Calculated properties

Q: What does r2SCAN meta-GGA give for SrAgGe2 in P21/m?
A: The absorption of a small sphere in water (400 to 700 nm) is 12 μm²/μm³ and the absorption of a small sphere in water (700 to 1350 nm) is 6.1 μm²/μm³.

Q: What does r²SCAN+rVV10 give for PtV5Te12 in Cm, No. 8?
A: The mean Bader basin volume (Pt) is 20.1 Å³, the mean Bader basin volume (V) is 11.5 Å³ and the mean Bader basin volume (Te) is 33.0 Å³.

Q: What does r²SCAN+U give for MnP4O12 in P2_1/c, No. 14?
A: The Curie temperature is 15 K, the mean field temperature is 24 K, the Curie Weiss temperature is 24 K, the magnon bandwidth is 8.1 meV, the spin wave stiffness is 17 meV Å² and the exchange stiffness is 0.10 pJ/m.

Task: estimate the r2SCAN meta-GGA result for Y4RuSe3 in Cmmm, No. 65.
Answer: field gradient Vzz (Ru) 21.2 ×10²¹ V/m², field gradient's asymmetry (Ru) 0.49, quadrupole coupling size (Ru) 236 MHz and highest NQR line (Ru) 67.7 MHz

Task: estimate the r2SCAN meta-GGA result for BaMg11Ag in C2/m, No. 12.
Answer: colour CIELAB (L*) 92, colour CIELAB (a*) 0.00, colour CIELAB (b*) 0.00 and colour CIELAB (C*) 0.00

Q: What does r2SCAN meta-GGA give for Ba2Zn5In in Cmcm?
A: The plasma frequency is 2.91 eV, the rms Fermi velocity is 3.25 ×10⁵ m/s, the resistivity times mean free path is 21.8 ×10⁻¹⁶ Ω m², the lowest plasma frequency is 2.39 eV, the highest plasma frequency is 3.50 eV and the resistivity times mean free path along best axis is 15.3 ×10⁻¹⁶ Ω m².

Q: What does r2SCAN meta-GGA give for RuRh3 in P4/mmm?
A: The bulk modulus is 296 GPa.

Task: estimate the r2SCAN meta-GGA result for Zr2MnFe in P4/mmm, No. 123.
Answer: mean interband ε2 from 800 to 2500 nm 23